Calculated properties

Y2CuSe (Cmcm), (100) surface, 15.4 Å film by LDA (remark: doubtful: it includes the strain energy of another functional's geometry) → specific surface energy 1.4 J m⁻²
La2RuPt3As4 (P-4m2), neutral La vacancy, 30-atom cell by HSE03 → density of states within about 0.4 eV of the Fermi energy 0.428 states/eV per atom
IrAg2Zn8 (Immm) by HISS → density of states within about 0.4 eV of the Fermi energy 0.203 states/eV per atom
KAg2PSe4 (I-42m) by HSE → mean atomic volume 27 Å³ per atom